Simulation summary

formula & case & method & remark & ¹⁷O C_Q [MHz] & electric-field-gradient (EFG) asymmetry η \\
\hline
glassy InGaZnO$_4$ & O atom (bonded to 2 In, 1 Ga and 1 Zn at 1.89 to 2.30 Å), melt-quench model no. 1, without defects & r2SCAN meta-GGA & such values missed their lab check; a learned potential made the glass & -2.76 & 0.73 \\